Computed values

Crystal & Space group & System & Method & Remark & Result \\
\hline
tetragonal ordered Mg₀.₂₅Cd₀.₇₅ & #139 & in the MgAg₃ lattice & DFT-LDA & - & D(E) averaged from about 0.2 eV below to about 0.2 eV above EF 0.306 states/eV per atom; avg. Fermi velocity vF 11.34 10⁵ m/s \\
hexagonal ordered Ta₀.₅Nb₀.₅N & #189 & - & MS2 & - & D(E) averaged from about 0.4 eV below to about 0.4 eV above EF 0.076 states/eV per atom \\
tetragonal BeZnSi₂As₄ & #82 & - & PET-MAD-S 1.6 (machine-learned potential) & - & VRH shear modulus G 51.56 GPa; Hill Young's modulus EH 125.4 GPa; elastic modulus C11 120.5 GPa; elastic modulus C12 49.80 GPa; elastic modulus C13 50.09 GPa; elastic modulus C33 121.5 GPa \\
tetragonal Ru-Pt-Rh-Al compound RuPt₂RhAl₂ & #115 & - & PET-MAD-S 1.6 (machine-learned potential) & - & V/N 17.0 Å^3/atom \\
monoclinic La₄N₂S₃ & #15 & +1.5% uniaxial strain parallel to [010] & DFT (PBEsol) & without LO-TO splitting & top zone-centre optical mode 534 cm⁻¹ \\
tetragonal BaCaPt₂N₂ (barium calcium platinum nitride) & #115 & - & DFT-LDA & - & formation energy -0.90 eV/atom \\
trigonal KInMo₂O₈ (potassium indium molybdenum oxide) & #164 & - & hybrid DFT (HSE06) & - & theoretical band gap 5.68 eV \\
monoclinic ordered CdBr₁.₅Cl₁.₅ & #5 & - & DFT (PBEsol) & - & lattice parameter a 12.03 Å; length of lattice vector b 6.221 Å; cell length c 9.172 Å; theoretical density 3.356 g/cc; ⟨dNN⟩ 2.473 Å; conventional unit-cell parameter β 124.6 degrees \\
hexagonal V-Rh-Ir compound V₂Rh₃Ir₃ & #187 & - & PET-MAD-S 1.6 (machine-learned potential) & - & VRH shear modulus G 155.7 GPa; Hill Young's modulus EH 390.0 GPa; elastic modulus C11 485.4 GPa; elastic modulus C12 139.5 GPa; elastic modulus C13 146.4 GPa; elastic modulus C33 530.4 GPa \\
hexagonal Ta₂N & #162 & - & DFT (r2SCAN) & - & D(E) averaged from about 0.4 eV below to about 0.4 eV above EF 0.345 states/eV per atom \\
trigonal Cs₃Bi₂Cl₉ & #164 & - & hybrid DFT (HSE06) & - & V/N 36.2 Å^3/atom \\
IrCo2Al2Ga & I4/mmm & - & hybrid DFT (HSE06) & doubtful & ΔH_mix relative to IrCo₂Al₃ (P4/mmm) and IrCo₂Ga₃ (P4/mmm) 12.13 meV/atom \\
Ag2B2SeTe3 & C2 & -1.5% biaxial strain in the (001) plane & DFT (r2SCAN) & - & lattice parameter a 11.22 Å; length of lattice vector b 6.060 Å; cell length c 6.004 Å; theoretical density 6.453 g/cc; ⟨dNN⟩ 2.312 Å; shortest B–X distance (X in the first shell) 2.069 Å \\
monoclinic MgOF & #12 & - & r2SCAN+D3(BJ) & without LO-TO splitting & top zone-centre optical mode 1005 cm⁻¹ \\
rhombohedral Mg-Sn compound MgSn₂ & #155 & - & hybrid DFT (HSE06) & doubtful & D(E) averaged from about 0.2 eV below to about 0.2 eV above EF 0.462 states/eV per atom \\
trigonal Ca₃S₂Se & #164 & (10-10) in-plane biaxial strain of -3.6% & hybrid DFT (HSE06) & - & theoretical band gap 2.90 eV \\
tetragonal HfZr₂PbO₈ (hafnium zirconium lead oxide) & #121 & at 5 GPa & r2SCANh & - & theoretical minimum direct band gap 3.553 eV \\
Pt3In & P63/mmc & - & DFT (PBEsol) & - & formation energy -0.32 eV/atom \\
tetragonal YCo₂P₂ (yttrium cobalt phosphide) & #139 & -2.4% biaxial strain in (100), no Poisson relaxation & revTPSS & - & D(E) averaged from about 0.2 eV below to about 0.2 eV above EF 0.384 states/eV per atom; spin polarization near the Fermi level 0.99 %; maximum atom-resolved spin moment 0.652 Bohr magnetons \\
cubic Ti-Nb-Al compound TiNbAl₄ & #216 & - & DFT (PBEsol) & - & intraband plasma frequency ωp (isotropic average) 3.574 eV; direction-averaged ρλ 16.75 10⁻¹⁶ Ω m²; Poisson's ratio (Hill) 0.202; polycrystalline longitudinal sound velocity 7.750 km/s; transverse wave speed cT in a polycrystalline solid 4.738 km/s; Debye temperature from elastic constants 622.9 K \\
tetragonal Ag-Pd compound AgPd & #141 & - & DFT (PBEsol) & - & resistivity ρ at 300 K 2.8 uOhm cm \\
orthorhombic Al₃As₂Sb & #44 & - & vdW-DF3-opt1 & - & effective mass of electrons 0.33 m_e \\
ScZr3 & P-6m2 & - & r2SCAN+SOC & - & V/N 23.7 Å^3/atom \\
NaNiO2 & P21/c & +1.5% shear strain between [100] and [010] & DFT (r2SCAN) & - & ⟨dNN⟩ 1.992 Å; shortest Ni–X distance (X in the first shell) 1.900 Å; d_max from Ni to its first coordination shell 2.122 Å \\